Compound; Space group; Case; Method; Remark; Defect concentration n_d that lowers κ_L by 10% at 300 K [cm^-3]; Defect concentration n_d that lowers κ_L by 50% at 300 K [cm^-3]
zinc-blende AlP; F-43m; Ge on Al's site, charge +1, no free-carrier scattering; HSE06 (partly with r2SCAN force constants) + T-matrix and Boltzmann transport; "the same calculation in r2SCAN missed its lab check on dopants that give free carriers; the defect's scattering is probably a little low"; 1.4e+19; 1.9e+20